Computed values

At the r2SCAN-D4//ωB97X-D3(BJ) level, the gas-phase DEA reaction RuI₂(CO)₂ + e⁻ → RuI(CO)₂⁻ + I (remark: not checked against measurements) shows a reaction threshold energy from thermochemistry at 0 K of -0.53 eV. According to B2GP-PLYP-D3(BJ)//ωB97X-D3(BJ), the gas-phase dissociative electron attachment e⁻ + TeO2F → TeO2⁻ + F (remark: not checked against measurements) has a reaction threshold energy from thermochemistry at 0 K of 0.07 eV. At the CCSD(T)//ωB97X-D3(BJ) level, the reaction SnCl₂Br₂(g) + e⁻ → SnClBr₂⁺(g) + Cl(g) + 2e⁻ (remark: not checked against measurements) shows a reaction threshold energy from thermochemistry at 0 K of 11.88 eV. At the CCSD(T)//ωB97X-D3(BJ) level, the gas-phase dissociative electron attachment e⁻ + SbOCl → SbCl⁻ + O (remark: not checked against measurements) shows a reaction threshold energy from thermochemistry at 0 K of 3.03 eV. At the PBE0-D3(BJ)//ωB97X-D3(BJ) level, the gas-phase dissociative electron attachment e⁻ + BMe(PH3) → B(PH3)⁻ + CH3 (remark: not checked against measurements; a ground state's spin is unsure) shows a reaction threshold energy from thermochemistry at 0 K of 3.02 eV. According to ωB97M-V//ωB97X-D3(BJ), the formation of the RuBr₂⁺/Br⁻ ion pair in electron collisions with free RuBr₃ molecules (remark: not checked against measurements; a ground state's spin is unsure) has a reaction threshold energy from thermochemistry at 0 K of 7.95 eV. According to B2GP-PLYP-D3(BJ)//ωB97X-D3(BJ), the gas-phase dissociative ionization e⁻ + CoCp → Co⁺ + Cp + 2 e⁻ (remark: not checked against measurements) has a reaction threshold energy from thermochemistry at 0 K of 10.41 eV. According to CCSD(T)//ωB97X-D3(BJ), the gas-phase dissociative electron attachment e⁻ + ZrCl3(NHMe) → ZrCl2(NHMe)⁻ + Cl (remark: not checked against measurements) has a reaction threshold energy from thermochemistry at 0 K of 4.01 eV.